At the PBEsol level, the (100) face of NiPtSi2 (Pmn21, orthorhombic) (3.5-Å-thick slab) shows a mean density of states in a window of roughly ±0.2 eV centred on E_F of 0.724 states/eV per atom.

At the PBEsol level, GeSiW (Cm, monoclinic) shows a mean density of states in a window of roughly ±0.2 eV centred on E_F of 0.158 states/eV per atom.